compound & space group & system & expt. & functional & result \\
\hline
trigonal tellurium & - & - & - & r²SCAN & frequency of the lowest Γ-point optical mode (negative values denote imaginary frequencies) 82.33 cm⁻¹ \\
ordered Sn0.125Si0.875 & Amm2, No. 38 & - & - & LDA & frequency of the lowest Γ-point optical mode (negative values denote imaginary frequencies) 61.11 cm⁻¹ \\
K5RbS6 (potassium rubidium sulfide) & Amm2, No. 38 & -1.5% equibiaxial strain in (100) & - & PBE & frequency of the lowest Γ-point optical mode (negative values denote imaginary frequencies) 69.42 cm⁻¹; ⟨ε∞⟩ 3.076 \\
Ti5SnN6 (titanium tin nitride) & C2/m, No. 12 & - & - & PBE & frequency of the lowest Γ-point optical mode (negative values denote imaginary frequencies) 126.5 cm⁻¹ \\
In2AlAs3 (indium aluminum arsenide) & I-4m2, No. 119 & - & - & r²SCAN & frequency of the lowest Γ-point optical mode (negative values denote imaginary frequencies) 55.17 cm⁻¹ \\
nitratine (nitrate of soda) & - & - & refractive index = 1.5 (nitratine, at 589 nm, mean refractive index), size of the birefringence = 0.2485 (single crystal, at 589 nm) & PBE & frequency of the lowest Γ-point optical mode (negative values denote imaginary frequencies) 66.64 cm⁻¹; ⟨ε∞⟩ 2.210; long-wavelength refractive index n∞ averaged over polarisation directions 1.487; optical birefringence (extraordinary minus ordinary) -0.225 \\
TiSiO4 (titanium orthosilicate) & C2, No. 5 & - & - & rigid-ion Morse (force field) & frequency of the lowest Γ-point optical mode (negative values denote imaginary frequencies) 54.81 cm⁻¹ \\
LiHgP (lithium mercury phosphide) & F-43m, No. 216 & +3% equibiaxial strain in (111) & - & PBE & frequency of the lowest Γ-point optical mode (negative values denote imaginary frequencies) 108.1 cm⁻¹ \\